Calculated properties

Zr2TiPtSi4 (Pm), -1% biaxial strain in the (001) plane | DFT (r2SCAN) | unit-cell parameter a 4.986 Å | lattice constant b 3.679 Å | lattice parameter c 7.267 Å | density 6.699 g/cm3 | average nearest-neighbor distance ⟨dNN⟩ 2.482 Å | shortest bond length from Ti to its first coordination sphere 2.654 Å